Calculated properties

DFT-r2SCAN gives Ba5Sn3 in I4/mcm a calculated band gap with spin-orbit coupling of 0.00 eV.